Computed values

CoMn₃ [#221], Ir replacing Co (Ir_Co), site fraction 1/8
functional: DFT (PBEsol)
remark: doubtful
length of lattice vector a: 3.458 Å
mean dopant–neighbour distance over the 12 closest atoms: 2.505 Å
volume change per atom: 1.556 %

Al₂ZnTa [#123], Mo replacing Ta (Mo_Ta), site fraction 1/8
functional: HSE06 hybrid DFT
D(E) averaged from about 0.4 eV below to about 0.4 eV above EF: 0.354 states/eV per atom

Ti2Ta5Nb [I4/mmm], neutral Ta-on-Nb antisite, 32-atom cell
functional: DFT (PBEsol)
D(E) averaged from about 0.4 eV below to about 0.4 eV above EF: 1.475 states/eV per atom

W₆V₂CN₇ [#156], S replacing N (S_N) (site 3 of 7), x_S = 4.76%
functional: r2SCAN meta-GGA
D(E) averaged from about 0.4 eV below to about 0.4 eV above EF: 0.416 states/eV per atom

Pt₆RhRu [#123], neutral Ru-on-Rh antisite defect (Ru_Rh), 32-atom supercell, referenced to the pure elements
functional: N12
remark: doubtful: it includes the strain energy of another functional's geometry
E_f: 0.37 eV

Nb5C4N [R-3m], neutral N-on-C antisite (site 2 of 2), 40-atom cell, from the pure elements
functional: HSE06 hybrid DFT
remark: doubtful: it includes the strain energy of another functional's geometry
E_f: -0.87 eV

ZrHf₂N [#52]
functional: r2SCAN+SOC
remark: doubtful: it includes the strain energy of another functional's geometry
ΔHf: -1.04 eV atom⁻¹

In₂Ni₂La₆SbS₁₃ [#143]
functional: r2SCAN meta-GGA
remark: not the ground state; doubtful: the cell's symmetry or starting geometry may have kept it from a lower structure
computed energy gap between occupied and unoccupied states: 0.000 eV

Co₈TiLi₃Si₄ [#221]
functional: DFT (PBEsol)
ΔE_mix vs. Fm-3m TiCo₂Si and Fm-3m LiCo₂Si: -36.61 meV per atom

GeBi4STe6 [P-3m1], Se substituting for Te (site 3 of 3), 1 in 18
functional: r2SCAN+rVV10
substitution energy: -0.22 eV

In₈Ag₄La [#12], Pt replacing Ag (Pt_Ag) (site 2 of 2), x_Pt = 25%
functional: r2SCAN meta-GGA
D(E) averaged from about 0.4 eV below to about 0.4 eV above EF: 0.332 states/eV per atom

VInSbF6 [P3]
functional: r2SCAN+rVV10
maximum site-projected spin moment: 2.355 Bohr magnetons

BiSb₅Se₆Te₃ [#8], 2D form, 1 ML
functional: r2SCAN+D3(BJ)
ΔHf: -0.16 eV atom⁻¹

Sc₄GeAsTe₂ [#10], Sn replacing As (Sn_As), site fraction 1/4
functional: HSE06 hybrid DFT
substitution energy: 2.14 eV

Ru2CoNi2Al5 [P4mm], (110) surface, 8.3 Å film
functional: DFT-LDA
workfunction: 4.92 eV

Rh₂YLaGe₄ [#12], neutral Rh monovacancy (V_Rh), supercell of 32 atoms
functional: r2SCAN+SOC
D(E) averaged from about 0.4 eV below to about 0.4 eV above EF: 0.396 states/eV per atom

AlCuRu₄Mo₂ [#166]
functional: SevenNet-l3i5 (machine-learned potential)
ΔHf: -0.23 eV atom⁻¹

InSrClBr₂ [#11], (0 1 0) slab, t_film = 14.1 Å
functional: DFT (PBEsol)
electron affinity (EA): 2.50 eV

In₆N₅As [#156]
functional: MS0
computed energy gap between occupied and unoccupied states: 0.000 eV

wurtzite-derived beryllium silicon nitride, Au replacing Be (Au_Be), site fraction 1/8
functional: r2SCAN+D3(BJ)
net spin magnetic moment per cell: 1 Bohr magnetons
maximum site-projected spin moment: 0.339 Bohr magnetons

In₃PtBa [#129]
functional: MACE-MPA-0 (machine-learned potential)
cell volume per atom: 27.7 Å³ per atom

Cu2HgSiS4 [Pmn21], Sn substituting for Hg, 1 in 4
functional: BEEF-vdW
computed largest gap near EF: 0.802 eV
computed energy gap between occupied and unoccupied states: 0.802 eV

Hf₆C [#162]
functional: r2SCAN meta-GGA
length of lattice vector a: 5.598 Å
unit-cell parameter c: 5.200 Å

K₂SiAs₂ [#72], Al replacing Si (Al_Si), site fraction 1/10
functional: r2SCAN meta-GGA
substitution energy: -0.20 eV

Hf2CSe [R3m], (11-20) surface, 10.1 Å film
functional: HSE03
workfunction: 3.81 eV

AlIn₄BP₄As₂ [#1]
functional: PET-OMat-S (machine-learned potential)
ΔHf: -0.18 eV atom⁻¹

Cu₂Co [#10]
functional: r2SCAN meta-GGA
ΔHf: 0.13 eV atom⁻¹

NiSiP₂ [#156], (11-20) slab, t_film = 3.4 Å
functional: HSE03
computed band gap Eg: 0.00 eV

Ni₄Ru₄WMo [#38]
functional: DFT-LDA
D(E) averaged from about 0.4 eV below to about 0.4 eV above EF: 1.244 states/eV per atom

Sn₂Pd₆Te [#189], Pb replacing Pd (Pb_Pd) (13-fold site), site fraction 1/18
functional: r2SCAN meta-GGA
length of lattice vector a: 7.521 Å
unit-cell parameter c: 3.306 Å
mean dopant–neighbour distance over the 13 closest atoms: 3.113 Å
volume change per atom: 4.082 %

PrSF [P4/nmm], (100) surface, 5.8 Å film
functional: PET-OMat-S+D3(BJ) (machine-learned potential)
specific surface energy: 1.09 J/m²

La3NiCu3 [C2/m]
functional: PET-OMat-S (machine-learned potential)
ΔHf: -0.23 eV atom⁻¹